Simulation summary

[r²SCAN] VRe2O8 (vanadium rhenium oxide) (space group #164): net magnetic moment μ = 0.27 Bohr magnetons per atom
[GAM] Pd3CuZn (space group Cmcm), (001) surface, 8.1 Å film: density of states within about 0.2 eV of the Fermi energy = 0.345 states/eV per atom
[r2SCAN+SOC] intermetallic IrZnGa (space group #189) (remark: doubtful: it includes the strain energy of another functional's geometry): formation enthalpy = -0.31 eV atom⁻¹
[PBEsol+SOC] intermetallic Mn3Sn(10-10) (space group #194), 4.6 Å thick film (remark: doubtful): density of states within about 0.2 eV of the Fermi energy = 0.822 states/eV per atom, maximum local spin moment = 2.794 μ_B, maximum absolute local orbital moment = 0.023 μ_B
[PBEsol] AgGaSn2 (space group P4/mmm), Ge substituting for Sn, 25% Ge: density of states within about 0.4 eV of the Fermi energy = 0.355 states/eV per atom
[HSE06] AlB2-type B2Ta (space group #191): calculated VBM–CBM gap = 0.00 eV [measured: band gap 0 eV (metallic, no gap)]
[HISS] intermetallic Zr3ZnIn2(110) (space group #123), 8.7 Å thick film: density of states within about 0.2 eV of the Fermi energy = 0.785 states/eV per atom
[r2SCAN+rVV10+SOC] Br4Cd2I4PbSn (space group #2) (remark: doubtful: it includes the strain energy of another functional's geometry): formation enthalpy = -1.01 eV atom⁻¹
[LDA] sinoite (N2OSi2), Cu_Si center, 1 of 16 replaced: total magnetization of the cell = 2.999 μ_B, maximum local spin moment = 0.875 μ_B
[r²SCAN] RbKPdBr4 (space group Pmmm), neutral Pd vacancy, 28-atom cell: total magnetization of the cell = 2 μ_B, maximum local spin moment = 0.429 μ_B
[r2SCAN+SOC] La2Sc2Bi2P (lanthanum scandium bismuth phosphide) (space group #139), neutral P_Bi center, 35 atoms per supercell: density of states within about 0.4 eV of the Fermi energy = 0.840 states/eV per atom
[PBEsol] HfZrAg (space group I4mm), (110) surface, 11.3 Å film: γ_surf = 1.97 J/m²
[PBEsol] epsilon-Fe, Rh_Fe center, 1 of 36 replaced (remark: doubtful): substitution energy E_sub = 0.30 eV
[vdW-DF-cx] intermetallic TaW2Sn (space group #40): calculated VBM–CBM gap = 0.00 eV
[PBEsol] Y2NiF8 (yttrium nickel fluoride) (space group #12), (110) surface, 11.0 Å thick film: maximum local spin moment = 1.671 μ_B
[rVV10] VPtS4 (vanadium platinum sulfide) (space group #12), neutral S_Pt center, 36 atoms per supercell: density of states within about 0.4 eV of the Fermi energy = 0.371 states/eV per atom, near-EF spin polarization = 46.09 %, total magnetization of the cell = 6.047 μ_B, maximum local spin moment = 1.146 μ_B